First-principles data

Crystal	Method	Result
gas-phase reaction WO2HI → WO2 + HI	PBE0-D3(BJ)	absolute value of the TS imaginary frequency 604 cm-1; interatomic distance between tungsten and hydrogen in the transition state, for the bond that breaks 2.863 Å; interatomic distance between tungsten and iodine in the transition state, for the bond that breaks 2.883 Å; transition-state I-H bond length (bond being formed) 1.643 Å
gas-phase reaction SiH3(OiPr) → SiH3(OH) + propene	PBE0-D3(BJ)	absolute value of the TS imaginary frequency 1536 cm-1; interatomic distance between carbon and hydrogen in the transition state, for the bond that breaks 1.279 Å; interatomic distance between oxygen and carbon in the transition state, for the bond that breaks 2.086 Å; transition-state O-H bond length (bond being formed) 1.384 Å
the gas-phase reaction Sc(OMe)3 → ScH(OMe)2 + HCHO	PBE0-D3(BJ)	absolute value of the TS imaginary frequency 266 cm-1; interatomic distance between carbon and hydrogen in the transition state, for the bond that breaks 2.653 Å; interatomic distance between scandium and oxygen in the transition state, for the bond that breaks 2.212 Å; transition-state Sc-H bond length (bond being formed) 1.893 Å
gas-phase reaction PbEt2 → PbHEt + C2H4	PBE0-D3(BJ)	absolute value of the TS imaginary frequency 760 cm-1; interatomic distance between carbon and hydrogen in the transition state, for the bond that breaks 1.771 Å; interatomic distance between lead and carbon in the transition state, for the bond that breaks 2.513 Å; transition-state Pb-H bond length (bond being formed) 1.918 Å
gas-phase reaction GaCl2(NHEt) → GaHCl2 + HN=CHMe	PBE0-D3(BJ)	absolute value of the TS imaginary frequency 740 cm-1; interatomic distance between carbon and hydrogen in the transition state, for the bond that breaks 1.652 Å; interatomic distance between gallium and nitrogen in the transition state, for the bond that breaks 1.965 Å; transition-state Ga-H bond length (bond being formed) 1.696 Å
the gas-phase reaction SbH2(tBu) → SbH + isobutane	PBE0-D3(BJ)	absolute value of the TS imaginary frequency 1096 cm-1; interatomic distance between antimony and hydrogen in the transition state, for the bond that breaks 1.740 Å; interatomic distance between antimony and carbon in the transition state, for the bond that breaks 2.538 Å; transition-state C-H bond length (bond being formed) 1.506 Å
gas-phase reaction Pt(CH3)2(CO)2 → Pt(CO)2 + C2H6	PBE0-D3(BJ)	TS imaginary mode frequency (absolute value) 515 cm-1; Pt-C separation at the saddle point for the dissociating bond 2.211 Å; forming C–C bond length in the transition state 2.056 Å
gas-phase reaction Y(OtBu)3 + H2O → Y(OH)(OtBu)2 + tBuOH	PBE0-D3(BJ)	absolute value of the TS imaginary frequency 831 cm-1; interatomic distance between oxygen and hydrogen in the transition state, for the bond that breaks 1.192 Å; interatomic distance between yttrium and oxygen in the transition state, for the bond that breaks 2.227 Å; transition-state O-H bond length (bond being formed) 1.240 Å; transition-state Y-O bond length (bond being formed) 2.278 Å
gas-phase reaction SiH(NMe2)3 → SiH2(NMe2)2 + MeN=CH2	PBE0-D3(BJ)	absolute value of the TS imaginary frequency 603 cm-1; interatomic distance between carbon and hydrogen in the transition state, for the bond that breaks 1.868 Å; interatomic distance between silicon and nitrogen in the transition state, for the bond that breaks 1.967 Å; transition-state Si-H bond length (bond being formed) 1.654 Å
gas-phase reaction SnMe3(NHiPr) → SnHMe3 + HN=CMe2	PBE0-D3(BJ)	absolute value of the TS imaginary frequency 814 cm-1; interatomic distance between carbon and hydrogen in the transition state, for the bond that breaks 1.475 Å; interatomic distance between tin and nitrogen in the transition state, for the bond that breaks 2.413 Å; transition-state Sn-H bond length (bond being formed) 1.924 Å
the gas-phase reaction SnH3(OEt) → SnH2 + EtOH	PBE0-D3(BJ)	absolute value of the TS imaginary frequency 1372 cm-1; interatomic distance between tin and hydrogen in the transition state, for the bond that breaks 1.764 Å; interatomic distance between tin and oxygen in the transition state, for the bond that breaks 2.156 Å; transition-state O-H bond length (bond being formed) 1.486 Å
gas-phase reaction Si(nPr)Cl3 → SiHCl3 + propene	PBE0-D3(BJ)	absolute value of the TS imaginary frequency 376 cm-1; interatomic distance between carbon and hydrogen in the transition state, for the bond that breaks 1.940 Å; interatomic distance between silicon and carbon in the transition state, for the bond that breaks 2.078 Å; transition-state Si-H bond length (bond being formed) 1.534 Å